wurtzite AlN with B on 20.8% of the cation sites, stress-free, one quasi-random Al38B10N48 cell, single domain
functional: PBEsol
remark: the same calculation in r2SCAN+rVV10 missed its lab check
piezoelectric charge coefficient (d33): 4.3 pm/V
piezoelectric charge coefficient (d31): -1.8 pm/V
piezoelectric charge coefficient (d15): -1.7 pm/V
effective thin-film piezoelectric constant d33,f, clamped in plane, along c: 3.17 pm/V

wurtzite GaN with In on 50% of the cation sites, stress-free, one quasi-random Ga24In24N48 cell, single domain
functional: PBEsol
remark: the same calculation in r2SCAN+rVV10 missed its lab check; the gap is narrow, which makes responses unsure
piezoelectric charge coefficient (d33): 5.3 pm/V
piezoelectric charge coefficient (d31): -2.6 pm/V
piezoelectric charge coefficient (d15): -5.4 pm/V
effective thin-film piezoelectric constant d33,f, clamped in plane, along c: 3.55 pm/V

vacancy-compensated Mg-doped wurtzite GaN (Mg on 18.8% of cation sites, vacancies on 6.25% of N sites), stress-free, one quasi-random Ga39Mg9N45 cell, single domain
functional: r2SCAN+rVV10
remark: this method missed its lab check
piezoelectric charge coefficient (d33): 4.4 pm/V
piezoelectric charge coefficient (d31): -2.1 pm/V
piezoelectric charge coefficient (d15): -4.4 pm/V
effective thin-film piezoelectric constant d33,f, clamped in plane, along c: 3.19 pm/V

polar orthorhombic (Pca21) Hf0.5Zr0.5O2 with Mg on 6.25% of the cation sites and compensating vacancies on 3.12% of the O sites, stress-free, one quasi-random Hf15Zr15Mg2O62 cell, single domain, axis 1 the long one and 3 along the polarization as counted from fluorite
functional: LDA
remark: not checked against measurements
piezoelectric charge coefficient (d33): -1.6 pm/V
piezoelectric charge coefficient (d31): 1.4 pm/V
piezoelectric charge coefficient (d32): -2.6 pm/V
piezoelectric charge coefficient (d15): 1.5 pm/V
piezoelectric charge coefficient (d24): 11.6 pm/V
effective thin-film piezoelectric constant d33,f, clamped in plane, along c: -2.13 pm/V

polar orthorhombic (space group No. 29) HfO2 co-substituted with Al (3.12% of cation sites) and Gd (3.12% of cation sites) plus compensating O-site vacancies (1.56% of O sites), stress-free, one quasi-random Hf30AlGdO63 cell, single domain, axis 1 the long one and 3 along the polarization as counted from fluorite
functional: LDA
remark: not checked against measurements
piezoelectric charge coefficient (d33): -2.6 pm/V
piezoelectric charge coefficient (d31): -2.0 pm/V
piezoelectric charge coefficient (d32): -1.7 pm/V
piezoelectric charge coefficient (d15): -1.5 pm/V
piezoelectric charge coefficient (d24): 8.9 pm/V
effective thin-film piezoelectric constant d33,f, clamped in plane, along c: -3.86 pm/V

wurtzite AlN co-doped with Be (25% of cation sites) and Ti (25% of cation sites), stress-free, one quasi-random Al24Be12Ti12N48 cell, single domain
functional: r2SCAN+rVV10
remark: this method missed its lab check; linear only in small strains
piezoelectric charge coefficient (d33): 21.1 pm/V
piezoelectric charge coefficient (d31): -6.6 pm/V
piezoelectric charge coefficient (d15): 0.1 pm/V
effective thin-film piezoelectric constant d33,f, clamped in plane, along c: 13.26 pm/V

polar orthorhombic (space group No. 29) HfO2 co-substituted with Al (6.25% of cation sites) and Y (6.25% of cation sites) plus compensating O-site vacancies (3.12% of O sites), stress-free, one quasi-random Hf28Al2Y2O62 cell, single domain, axis 1 the long one and 3 along the polarization as counted from fluorite
functional: r2SCAN+rVV10
remark: not checked against measurements; the polar phase is strongly distorted; uncertain, as one strain is very soft
piezoelectric charge coefficient (d33): -0.6 pm/V
piezoelectric charge coefficient (d31): -2.5 pm/V
piezoelectric charge coefficient (d32): -3.7 pm/V
piezoelectric charge coefficient (d15): 18.1 pm/V
piezoelectric charge coefficient (d24): 26.9 pm/V

HfO2:Ti (Pca2₁, Ti on 18.8% of cation sites), stress-free, one quasi-random Hf26Ti6O64 cell, single domain, axis 1 the long one and 3 along the polarization as counted from fluorite
functional: r2SCAN
remark: not checked against measurements; uncertain, as one strain is very soft; functionals disagree widely
piezoelectric charge coefficient (d33): -9.3 pm/V

wurtzite Al0.75Sc0.25N co-doped with Be on 2.08% of cation sites and O on 2.08% of anion sites, stress-free, one quasi-random Al35Sc12BeN47O cell, single domain
functional: r2SCAN+rVV10
remark: this method missed its lab check
piezoelectric charge coefficient (d33): 15.2 pm/V
piezoelectric charge coefficient (d31): -5.6 pm/V
piezoelectric charge coefficient (d15): -2.4 pm/V
effective thin-film piezoelectric constant d33,f, clamped in plane, along c: 9.33 pm/V

wurtzite AlN co-doped with Si on 8.33% of cation sites and C on 8.33% of anion sites, stress-free, one quasi-random Al44Si4C4N44 cell, single domain
functional: HSE06
remark: the same calculation in r2SCAN+rVV10 missed its lab check
piezoelectric charge coefficient (d33): 5.3 pm/V
piezoelectric charge coefficient (d31): -2.1 pm/V
piezoelectric charge coefficient (d15): -2.4 pm/V
effective thin-film piezoelectric constant d33,f, clamped in plane, along c: 4.12 pm/V

wurtzite GaN with Mg on 16.7% of the cation sites and Ti on 16.7% of the cation sites, stress-free, one quasi-random Ga32Mg8Ti8N48 cell, single domain
functional: HSE06
remark: the same calculation in r2SCAN+rVV10 missed its lab check
piezoelectric charge coefficient (d33): 5.3 pm/V
piezoelectric charge coefficient (d31): -2.2 pm/V
piezoelectric charge coefficient (d15): -2.5 pm/V
effective thin-film piezoelectric constant d33,f, clamped in plane, along c: 3.69 pm/V

wurtzite GaN co-doped with Mg on 4.17% of cation sites and O on 4.17% of anion sites, stress-free, one quasi-random Ga46Mg2N46O2 cell, single domain
functional: PBEsol
remark: the same calculation in r2SCAN+rVV10 missed its lab check
piezoelectric charge coefficient (d33): 3.0 pm/V
piezoelectric charge coefficient (d31): -1.6 pm/V
piezoelectric charge coefficient (d15): -3.5 pm/V
effective thin-film piezoelectric constant d33,f, clamped in plane, along c: 2.19 pm/V

wurtzite AlN with In on 12.5% of the cation sites and Gd on 12.5% of the cation sites, stress-free, one quasi-random Al36In6Gd6N48 cell, single domain
functional: HSE06
remark: the same calculation in r2SCAN+rVV10 missed its lab check
piezoelectric charge coefficient (d33): 8.1 pm/V
piezoelectric charge coefficient (d31): -3.6 pm/V
piezoelectric charge coefficient (d15): -4.5 pm/V
effective thin-film piezoelectric constant d33,f, clamped in plane, along c: 5.35 pm/V

tin-doped wurtzite ZnO (4.17% of the cation sites) with 4.17% compensating cation vacancies, stress-free, one quasi-random Zn44Sn2O48 cell, single domain
functional: LDA
remark: the same calculation in r2SCAN+rVV10 missed its lab check; the gap is narrow, which makes responses unsure
piezoelectric charge coefficient (d33): 19.3 pm/V
piezoelectric charge coefficient (d31): -7.9 pm/V
piezoelectric charge coefficient (d15): -12.7 pm/V
effective thin-film piezoelectric constant d33,f, clamped in plane, along c: 10.35 pm/V

HfO2 in the polar orthorhombic Pca2_1 structure with V replacing 12.5% of the cations and 3.12% of the cation sites left empty for charge compensation, stress-free, one quasi-random Hf27V4O64 cell, single domain, axis 1 the long one and 3 along the polarization as counted from fluorite
functional: PBEsol
remark: not checked against measurements
piezoelectric charge coefficient (d33): -2.9 pm/V
piezoelectric charge coefficient (d31): -6.8 pm/V
piezoelectric charge coefficient (d32): -1.0 pm/V
piezoelectric charge coefficient (d15): -7.3 pm/V
piezoelectric charge coefficient (d24): 11.2 pm/V
effective thin-film piezoelectric constant d33,f, clamped in plane, along c: -4.81 pm/V

wurtzite AlN with B on 12.5% of the cation sites and Y on 12.5% of the cation sites, stress-free, one quasi-random Al36B6Y6N48 cell, single domain
functional: HSE06
remark: the same calculation in r2SCAN+rVV10 missed its lab check
piezoelectric charge coefficient (d33): 9.8 pm/V
piezoelectric charge coefficient (d31): -4.3 pm/V
piezoelectric charge coefficient (d15): -4.8 pm/V
effective thin-film piezoelectric constant d33,f, clamped in plane, along c: 6.04 pm/V